Computed values

Within r²SCAN, CaAu3In2 (P6/mmm) is found to have a colour CIELAB (L*) of 82, a colour CIELAB (a*) of 1, a colour CIELAB (b*) of 5 and a colour CIELAB (C*) of 5. Sr2Pd3Si5 (#72) was studied in r²SCAN, where its colour CIELAB (L*) equals 76, its colour CIELAB (a*) equals 2, its colour CIELAB (b*) equals 9 and its colour CIELAB (C*) equals 9. Pd2PtAu (R3m) was studied in r²SCAN, where its colour CIELAB (L*) equals 85, its colour CIELAB (a*) equals 0.00, its colour CIELAB (b*) equals 2 and its colour CIELAB (C*) equals 2. Within r²SCAN, Ca3Pt4Al4 (I-43m) is found to have a colour CIELAB (L*) of 84, a colour CIELAB (a*) of -3, a colour CIELAB (b*) of 14 and a colour CIELAB (C*) of 14. Within r²SCAN, AgPdTe (#129) is found to have a colour CIELAB (L*) of 61, a colour CIELAB (a*) of -5, a colour CIELAB (b*) of -19 and a colour CIELAB (C*) of 20. Within r²SCAN, Ta3WRu2 (#123) is found to have a colour CIELAB (L*) of 81, a colour CIELAB (a*) of 0.00, a colour CIELAB (b*) of 1 and a colour CIELAB (C*) of 1. Within r2SCAN+rVV10, Ba2GaSbN (#11) is found to have a colour CIELAB (L*) of 62, a colour CIELAB (a*) of 1, a colour CIELAB (b*) of -5 and a colour CIELAB (C*) of 5. Pd2Pt3Ga (C2/m) was studied in r²SCAN, where its colour CIELAB (L*) equals 85, its colour CIELAB (a*) equals 0.00, its colour CIELAB (b*) equals 5 and its colour CIELAB (C*) equals 5. Within r²SCAN, Ca2Pt3CuSi4 (P-4m2) is found to have a colour CIELAB (L*) of 82, a colour CIELAB (a*) of 1, a colour CIELAB (b*) of 13 and a colour CIELAB (C*) of 13. Within r²SCAN, TiMnCoGa (Pmmm) is found to have a colour CIELAB (L*) of 78, a colour CIELAB (a*) of 0.00, a colour CIELAB (b*) of 0.00 and a colour CIELAB (C*) of 0.00. Hf2Ni9Ge (#123) was studied in r²SCAN, where its colour CIELAB (L*) equals 82, its colour CIELAB (a*) equals 2, its colour CIELAB (b*) equals 6 and its colour CIELAB (C*) equals 6. Ag2AuBi (#123) was studied in r²SCAN, where its colour CIELAB (L*) equals 85, its colour CIELAB (a*) equals 0.00, its colour CIELAB (b*) equals 6 and its colour CIELAB (C*) equals 6. L21 Ni2FeAl was studied in r²SCAN, where its colour CIELAB (L*) equals 77, its colour CIELAB (a*) equals -1, its colour CIELAB (b*) equals -7 and its colour CIELAB (C*) equals 7. Within r²SCAN, Ti3Au2Al (#123) is found to have a colour CIELAB (L*) of 77, a colour CIELAB (a*) of -1, a colour CIELAB (b*) of 0.00 and a colour CIELAB (C*) of 1. Within r²SCAN, Y4Ga12Sn (Im-3m) is found to have a colour CIELAB (L*) of 87, a colour CIELAB (a*) of 0.00, a colour CIELAB (b*) of 3 and a colour CIELAB (C*) of 3. Within r²SCAN, NiPd4AlP (#123) is found to have a colour CIELAB (L*) of 84, a colour CIELAB (a*) of 0.00, a colour CIELAB (b*) of 6 and a colour CIELAB (C*) of 6.